Formula, Space group, System, Method, Remark, Result
copper, "Fm-3m, #225", Zr on a lattice site, LAK + defect scattering theory, -, residual resistivity per atomic percent in the dilute limit 12.3 μΩ cm per at.%
InF3 in its bulk form, R-3c, etch reaction InF3(s) + 2 HNMe2(g) → InF(NMe2)2(g) + 2 HF(g), HSE06-D3(BJ)//r2SCAN+rVV10, only r2SCAN+rVV10 has a lab check's verdict, total reaction energy per atom removed 4.17 eV
"Ir(111), with a quarter layer of O in fcc hollows (2×2)", -, "intact adsorbed H2O, coverage 0.98 per nm²", r2SCAN on r2SCAN+rVV10 geometries, -, electron work function (EWF) with adsorbate 5.12 eV
amorphous InGaZnO4, -, "Ga atom (bonded to 4 O; 2.88 Å from the defect) at interstitial H (charge -1; as a hydroxyl; nearest metals Ga at 2.4 Å, Ga at 2.5 Å, Ga at 2.7 Å, In at 2.8 Å and Ga at 2.9 Å)", HSE06 on r2SCAN geometries, "such values missed their lab check; a learned potential made the glass; it may ionize in a larger cell; metals trap two of the electrons, and in HSE06 such forms are almost never as stable as charge +1; the sign means little, as η is near 1", C_Q (e²qQ/h) of ⁷¹Ga 19.0 MHz
splitting of chemisorbed CH3CC into adsorbed CH2CC and a hydrogen adatom on Al-terminated Al3Ta(110), -, -, RPBE//rev-vdW-DF2, not checked against measurements, Δ_rE for separately adsorbed species 0.75 eV
SiF2I* dissociation to SiF2* and I* on NiSi(010) with mixed Ni/Si termination (indexed with b < a < c), -, -, optB88-vdW//rev-vdW-DF2, not checked against measurements, Δ_rE for separately adsorbed species -0.51 eV
tetragonal perovskite barium titanium oxide, -, substitutional P impurity at the Ba site, r2SCAN with HSE06 band edges, the perfect host is probably unstable at 0 K; the host's gap is unsure, ε(3+/+) − E_v 2.01 eV; E_c − ε(3+/+) 1.29 eV
the Σ41 (910)[001] symmetric tilt grain boundary in fcc Al, -, -, r2SCAN meta-GGA, this method missed its lab check, GB energy 0.576 J m⁻²; ΔV/A 0.29 Å